First-principles data

Crystal; System; Theory; Remark; Result
reaction AlH3(N(CH3)3)* → AlH2(N(CH3)3)* + H* on Al-terminated RuAl(100) precovered with 13.0 F per nm²; 1.07 nm² cell; rev-vdW-DF2; "this method missed its lab check on clean surfaces' barriers; the surface itself rearranges; the layer rearranges into a higher form than its reference, and a lower one may exist; no saddle, as the path falls straight to the products; the top lies below the separated reactants or products"; maximum energy along the proposed reaction path, relative to the gas-phase reactant -2.20 eV
Al(CH3)3/D0_23-ZrAl3(110) (Al-terminated); -; r²SCAN+rVV10//rev-vdW-DF2; "the same calculation in rev-vdW-DF2 missed its lab check; some starts fell apart, so it may be short-lived"; "surface binding energy of the adsorbate, Eb (negative if bound) -1.44 eV; E_form (ref. Al(s), CH4(g), H2(g)) 0.74 eV"
amorphous ternary oxide containing gallium and zinc in a mole ratio of 1 to 2; "O atom (neighbours Zn at 1.89 Å (which has 3 O), Zn at 1.95 Å (5 O), Zn at 1.98 Å (5 O); 3.06 Å from the defect) at interstitial H (charge -1; as H on metal; nearest metals Zn at 1.6 Å, Zn at 1.6 Å, Ga at 3.0 Å, Zn at 3.5 Å and Zn at 3.6 Å)"; DFT (r2SCAN); "such values missed their lab check; a learned potential made the glass; usually not the lowest form at this charge; includes a lasting rearrangement of the glass"; "¹⁷O quadrupole coupling C_Q (eQV_zz/h) 2.96 MHz; EFG asymmetry parameter η 0.46"
a 4-atom Fe cluster on β-Si3N4(10-10) with 4.5 NH2 and 4.5 NH per nm²; lowest form found, unreacted with the surface; DFT-PBEsol; "the same calculation in r2SCAN+rVV10 missed its lab check; an atom lies within the surface; rests on an intact structure that is metastable against reacting with the surface"; "E_f/atom, referenced to the bulk metal 2.43 eV; average binding energy per atom of the supported cluster, free-atom reference (positive = bound) 3.23 eV; energy required to break up into separate 2- and 2-atom clusters on the surface 3.46 eV"